N2O/β-Si3N4(0001) with 6.0 F nm⁻² and 6.0 NH nm⁻², 0.67 intact molecules per nm²; r2SCAN+rVV10; slab deformation energy: 0.00 eV; adsorbate distortion energy: 0.00 eV; adsorbate-slab interaction energy, excluding deformation energies: -0.26 eV; ΔE_c,nl on adsorption (nonlocal dispersion term): -0.13 eV; change in zero-point vibrational energy on adsorption: 0.02 eV; largest harmonic wavenumber of the adsorbed species: 2345 cm^-1
F⁻ + PFCl⁺ ion-pair channel of gas-phase PF2Cl under electron impact; ωB97M-V//ωB97X-D3(BJ) (remark: not checked against measurements); reaction threshold energy from thermochemistry at 0 K: 10.60 eV
3C-gallium(III) phosphide, phosphorus–gallium divacancy (VP–VGa), charge +1, spin 1/2, about Cs symmetry, nucleus: P with 4 Ga at 2.36 to 2.38 Å, 3.86 Å from the atom with the most spin, mean of 2 alike; PBEsol on HSE06 geometries; spin density integrated over the atom's Voronoi cell: 0.043 electrons
TaC(001)/m-HfO2(001)/TaC(001) stack with an interstitial O, 3.9 Å deep in the electrode from interface 2, areal density 7.5×10¹³ cm⁻²; DFT (r2SCAN) (remark: one site in one model); closest-neighbor bond length of the O atom, to C: 1.38 Å; net atomic charge of O from Bader analysis: -1.32 e
OH-terminated α-cristobalite SiO2(101) with 4.9 single Si-OH groups per nm², band of the O-H stretch of OH bonded to Hf and Si (one mode per cell) at the reacting site after the step O-H* + Hf(OMe)4 → O-Hf(OMe)3* + MeOH, computational cell 1.6 nm² in area; DFT (PBEsol) (remark: the product may have lower forms); d_avg of the bonds involved in the stretching mode: 0.986 Å
amorphous Ga-Zn oxide (Ga:Zn = 1:5), Zn atom (bonded to 4 O; 3.91 Å from the defect) at interstitial H (charge -1; as H on metal; nearest metals Ga at 1.6 Å, Zn at 2.0 Å, Zn at 2.8 Å, Zn at 2.9 Å and Zn at 3.1 Å); DFT (r2SCAN) (remark: such values missed their lab check; a learned potential made the glass; usually not the lowest form at this charge; includes a lasting rearrangement of the glass); ⁶⁷Zn C_Q: 24.1 MHz; η_Q: 0.19
indium zinc oxide (amorphous, 1 In per 2 Zn), Zn atom (bonded to 4 O; 3.80 Å from the defect) at an O vacancy holding one H (charge +1; as H on metal; the missing O was bonded to 2 In and 2 Zn; nearest metals Zn at 1.9 Å, In at 2.1 Å, In at 2.3 Å, Zn at 2.9 Å and Zn at 3.5 Å); DFT (r2SCAN) (remark: not checked against measurements; a learned potential made the glass; without the cell's charged background, about 0.2 eV higher per unit of positive charge; with the core hole its sign may differ); initial-state zinc 1s core-electron binding energy minus its mean value in the film without defects: 0.08 eV; initial-state Zn 1s core-level binding energy shift relative to the same atom in the defect-free structure: 0.04 eV
surface reaction OH(ads) → H(ads) + O(ads) on Co(0001); rev-vdW-DF2 (remark: this method missed its lab check); forward barrier E_a,fwd, referenced to the adsorbed reactant: 1.00 eV
NiSi2 [Fm-3m], Ni on Si's site paired with one Si vacancy; DFT (r2SCAN) (remark: not checked against measurements); activation volume for migration: 4.1 Å^3; attempt frequency from Vineyard theory: 4.8 THz; magnitude of the imaginary frequency at the saddle point: 3.9 THz
clean Si(001)-2×1, with its top layer of As, neutral C atom on Si's site, 2.36 nm² cell; r2SCAN+rVV10; bond length averaged over all bonds from a second-atomic-layer C atom to the host lattice: 2.04 Å; mean length of the C atom's bonds to the host (in the third atomic layer (between the dimer rows)): 2.03 Å; mean length of the C atom's bonds to the host (in the third atomic layer (under a dimer row)): 1.96 Å; mean length of the C atom's bonds to the host (in the fourth atomic layer (between the dimer rows)): 2.02 Å; mean length of the C atom's bonds to the host (in the fourth atomic layer (under a dimer row)): 1.98 Å; average C–host bond length for C in the sixth atomic layer: 2.01 Å
gas-phase dissociation SnCl(NMe2)⁻ → Sn(NMe2)⁻ + Cl; ωB97M-V//ωB97X-D3(BJ) (remark: not checked against measurements); dissociation energy (T = 0 K): 4.39 eV
the aqueous reaction HF + GaCl2(NH2)(H2O) → NH3 + GaFCl2(H2O), undissociated molecules at 1 mol/L in pure water, no explicit solvent; ωB97M-V/SMD//B3LYP-D4 (remark: checked against only a few measurements; the continuum hydrates HF too weakly); G(products) − G(reactants) at 25 °C: 14.8 kJ mol⁻¹; change in electronic energy on reaction: 19.9 kJ mol⁻¹